First-principles data

With r²SCAN, we obtain for an In atom (bonded to 5 O; 2.87 Å from the defect) at an O vacancy with one H 2.6 Å away (charge -1; as H on metal; the missing O was bonded to 2 In and 1 Ga; the metals nearest to the vacant site are In at 1.4 Å, In at 1.9 Å, Ga at 2.2 Å, In at 3.4 Å and In at 3.4 Å) in a-In-Ga-O (cation ratio In:Ga = 2:1) (remark: not checked against measurements; a learned potential made the glass; metals trap two of the electrons, and in HSE06 such forms are almost never as stable as charge +1; without the cell's charged background, about 0.2 eV higher per unit of positive charge; with the core hole its sign may differ) an initial-state In 1s core-level binding energy shift relative to the In average in the defect-free film of -0.09 eV and an initial-state contribution to the In 1s binding energy shift, referenced to the same atom with no defect present of 0.19 eV.

Calculations on one Au atom adsorbed on the Cu(100) slab with an applied equibiaxial tensile strain of 1.5% with r2SCAN+rVV10 (remark: this method missed its lab check on metal adatoms) yield an adsorption energy referenced to the isolated gas-phase atom (negative if bound) of -3.808 eV.

With LAK on r2SCAN geometries, we obtain for an O atom (of a hydroxyl; neighbours Ga at 1.91 Å (which has 4 O), Ga at 2.05 Å (6 O), Ga at 2.30 Å (6 O); H at 0.976 Å; 0.98 Å from the defect) at interstitial H (charge +1; as a hydroxyl; nearest metals Ga at 2.3 Å, Ga at 2.4 Å, Ga at 2.7 Å, Ga at 2.7 Å and Ga at 3.0 Å) in a-Ga2O3 (remark: such values missed their lab check; a learned potential made the glass; the sign means little, as η is near 1) a C_Q(¹⁷O) of -6.04 MHz and a η (EFG) of 0.86.

With ωB97M-V//ωB97X-D3(BJ), we obtain for a ligand-exchange intermediate for ScBr3(g) + BCl3(g) → ScBr2Cl(g) + BBrCl2(g) (in the singlet state, with the new bonds and those yet to be cleaved) (remark: not checked against measurements) an enthalpy minus the summed enthalpies of the isolated reactants, all at 298 K of -51.0 kJ mol⁻¹.

Calculations on Si on C's site in MoC (P-6m2) with r²SCAN (remark: not checked against measurements) yield a solution energy of Si relative to bulk Si and diamond of 2.90 eV.

Calculations on an In atom (bonded to 5 O; 2.72 Å from the defect) at interstitial H (charge -1; as a hydroxyl; nearest metals In at 2.6 Å, In at 2.7 Å, Ga at 2.7 Å, In at 2.8 Å and In at 3.0 Å) in amorphous indium gallium zinc oxide with an atomic ratio of In:Ga:Zn = 2:1:2 with HSE06 on r2SCAN geometries (remark: such values missed their lab check, which had only other elements; a learned potential made the glass; it may ionize in a larger cell; metals trap two of the electrons, and in HSE06 such forms are almost never as stable as charge +1; includes a lasting rearrangement of the glass) yield an indium-115 quadrupolar coupling C_Q of 284 MHz.

With B2GP-PLYP-D3(BJ)//ωB97X-D3(BJ), we obtain for the gas-phase dissociative ionization e⁻ + SbCl2(NHtBu) → SbCl(NHtBu)⁺ + Cl + 2 e⁻ (remark: not checked against measurements) a thermochemical threshold at 0 K of 10.14 eV.

Calculations on the etch step (*O)SiF3 + H2O(g) + H2O(g) → *OH + H2O(g) + SiF3(OH)(g) (H2O breaking the last Si-O back bond, with a second H2O as the proton's relay; once the site has reacted with 2 HF) on α-cristobalite SiO2(101) slab terminated by 4.9 single Si–OH groups per nm² of surface (1.63 nm² surface cell) with r2SCAN+rVV10 yield a product O-H bond length (new bond) of 0.97 Å.

With PBEsol on r2SCAN+rVV10 geometries, we obtain for a polar o-phase (Pca21) HfO2 (111) film with 6 layers of metal ions and vacuum on both sides (polar axis ∥ c, 1×2 cell (90 Å²), per cell: 2 OH⁻ added on the (+) face, as many H⁺ on the (−) face, 2 mid-film Hf replaced by Y, 1 O vacancy) (remark: not checked against measurements) an E_sol vs. Y2O3 (bixbyite, consumed) and HfO2 (monoclinic, released) of 0.540 eV per Y.

Calculations on the band of the symmetric Mo-N stretch of NH bonded to C and two Mo (mixed with the skeletal bend at C bonded to two C, Mo and N; one mode per cell) at the reacting site after the step aniline → NHPh* + H* (aniline dissociates at a bond to H) on clean Mo(110) (cell area 1.1 nm²) with GGA-PBEsol (remark: such values missed their lab check in r2SCAN+rVV10; the product may have lower forms) yield a harmonic wavenumber of 404 cm⁻¹.

Calculations on S substituting for N paired with Li substituting for Al (S_N–Li_Al) in aluminum nitride (charge +2, spin 3/2, about C3v symmetry, nucleus: S with 3 Al at 2.27 Å and 1 Li at 2.30 Å, part of the defect, 2.98 Å from the atom with the most spin) with PBEsol on HSE06 geometries (remark: the ground state is unsure) yield a ³³S NQCC of -4.32 MHz and a net unpaired spin inside the atomic Voronoi polyhedron of 0.224 electrons.

Calculations on an O atom (neighbours Ga at 1.87 Å (which has 4 O), Zn at 1.89 Å (4 O), In at 2.06 Å (5 O); 3.23 Å from the defect) at an O vacancy (charge 0; the missing O was bonded to 1 Ga and 3 Zn; nearest metals Zn at 1.7 Å, Ga at 1.8 Å, Zn at 2.2 Å, Zn at 3.3 Å and Zn at 3.5 Å) in a-InGaZnO4 at a low density of 5.53 g/cm³ (broadening of 1 eV, energy axis shifted so the ZnO peak matches experiment) with LAK with a full core hole on r2SCAN geometries (remark: such values missed their lab check; a learned potential made the glass) yield a leading-edge position of the O K-edge XAS at σ_abs = 0.25 Mb of 531.36 eV, an absorption-weighted mean photon energy ⟨E⟩ at the O K edge from 528 to 548 eV of 538.63 eV, a position of the 1st of 4 absorption peaks at the O K edge of 534.9 eV, an O K-edge absorption peak energy (2nd of 4 peaks) of 536.9 eV, an energy of the 3rd of 4 peaks in the O K-edge XAS spectrum of 538.6 eV and a photon energy of the 4th of 4 absorption maxima at the oxygen K edge of 544.6 eV.

Calculations on gaseous SbH2(NEt2) (name: (diethylamido)dihydridoantimony) with binary-encounter-Bethe (BEB) theory on Hartree-Fock orbitals with an ωB97M-V threshold (remark: not checked against measurements) yield an E(σ_max) for electron-impact ionization of 70 eV.

Calculations on W substituting for Hf paired with Mg substituting for Hf (W_Hf–Mg_Hf) in monoclinic hafnia (P2_1/c) (minimum-energy configuration at every charge state) with r²SCAN (remark: not checked against measurements) yield a lowest principal elastic dipole moment at charge 0 (positive sign: defect expands the lattice) of -11.1 eV, a middle principal value of the elastic dipole tensor P_ij at q = 0 (positive = expands the crystal) of -7.2 eV and a largest principal value of the elastic dipole tensor in charge state 0 (positive for lattice expansion) of -6.0 eV.

With r2SCAN+rVV10, we obtain for Mg4/4H-SiC(0001):H (one H on each top-layer Si) (most stable flat-lying geometry) (remark: the flat form may be barely stable, or a saddle) a min. d(Mg–Mg), intracluster of 3.03 Å, a distance to the nearest surface H atom of 3.09 Å, a Q_Bader of the cluster of 0.23 e, a sum of the Hirshfeld spin moments of the cluster atoms of 0.0 μ_B and an adhesion energy from a single-point free-cluster reference at the supported geometry (positive if bound) of 0.62 eV.

Calculations on Si in an interstitial position (Si_i) in Al8SbAs7 (F-43m) (chemically ordered alloy) with r2SCAN with HSE06 band edges (remark: a lower state may be missing) yield a maximum stable charge state, q_max of 2 e and a minimum stable charge q_min of 0.00 e.

With r2SCAN-D4/SMD//B3LYP-D4, we obtain for the aqueous cleavage of the Si-O bond of Si(OSiH3)2(OH)-OH (a cluster model of SiO2) by water (3 further explicit waters, in pure water, associative path) (remark: this method missed its lab check) a Gibbs energy change ΔG for forming the prereaction complex from the separated reactants at 25 °C of 6.0 kJ mol⁻¹, a free energy of the Si–O bond-forming transition state TS1 relative to the isolated reactants at 25 °C of 52.1 kJ mol⁻¹, a G(first intermediate, adduct) − G(separated reactants) at 25 °C of 44.1 kJ mol⁻¹, a relative free energy at 25 °C of the adduct formed as the second intermediate, with the sum of the isolated reactants set to zero of 77.5 kJ mol⁻¹, a Gibbs free energy change for forming the third intermediate (adduct) from the isolated reactants at 25 °C of 46.3 kJ mol⁻¹ and a G_rel of the product complex (25 °C, reference: infinitely separated reactants) of 5.2 kJ mol⁻¹.

Calculations on hafnium diboride (P6/mmm) (AlB2-type, (0001)[1-100] shear, other stress components relaxed) with r²SCAN (remark: past the first instability in r2SCAN) yield an effective elastic constant of the slowest sound wave at shear strain γ = 24.5% of 22.8 GPa.

With DD-RSH-CAM, we obtain for Co substituting for Zn (Co_Zn) in MgZn7Se8 (F-43m) (ordered alloy, Wyckoff position 4b, coordinated by 4 Se at an average distance of 2.47 Å) a nearest-neighbour Co–Se distance, charge state 0 of 2.48 Å and a distance of the Co atom from the lattice site, charge 0 of 0.01 Å.

Calculations on N substituting for O paired with Al substituting for Y (N_O–Al_Y) in cubic yttria (Ia-3) (charge +2, C1 symmetry, local vibrational mode: the 2nd highest of 5, shared by the defect's Al and N) with RPBE at r2SCAN's lattice (remark: its lab check passed, but had no case like this) yield a harmonic wavenumber of 706 cm⁻¹.

With RPBE ΔSCF on r2SCAN+rVV10 geometries, we obtain for a Cl atom (bonded to Pt of the surface) of reacted SiMe3Cl (split into C3H9Si (on O) and Cl (on Pt)) on Pt(111), with a quarter layer of O in fcc hollows (2×2) (coverage 0.94 per nm²) (remark: not checked against measurements; other products may be lower) a core-level Cl 2p3/2 binding-energy shift (relative to Cl bonded to Si in gaseous SiMe3Cl, after adding the adsorbate-free surface's work function) of -2.80 eV.

With r2SCAN-D4/SMD//B3LYP-D4, we obtain for the oxidation of the Si–H bond in SiF3-H by H2O2 in aqueous solution (reactants plus 3 explicit H2O, etchant conc. 1 M, multistep oxidative route) (remark: this method missed its lab check; the change with temperature is unreliable) a base-10 logarithm of the per-bond Eyring rate in s⁻¹ at 80 °C and an etchant concentration of 1 mol L⁻¹ of 8.0.

With r2SCAN+rVV10, we obtain for an uncharged 180° domain wall in an SnS-type monolayer of GeS (at -2% strain along the armchair axis with the other axis held, started between two rows, two walls per 6 cells) (remark: not checked against measurements; the wall may be at a saddle, and functionals differ widely) a wall line energy γ_DW (negative values indicate a preference for stripes) of 177.88 meV/Å and a polar displacement ratio u_max/u_0 (peak between walls over uniform layer) of 1.04.

Calculations on an ordered monolayer of the alcohol C10H5F17O (R-OH → RO* + H*, R = 1H,1H,2H,2H-perfluorodecyl, H* on a surface anion) on Al2O3(1-102) (α phase, clean surface) (molecules packed at 2.05 per nm², 1 to a cell) with rev-vdW-DF2 (remark: this kind of calculation missed its lab check) yield a SAM thickness (uncoated surface's top atom to molecules' top atom, H atoms excluded) of 9.3 Å.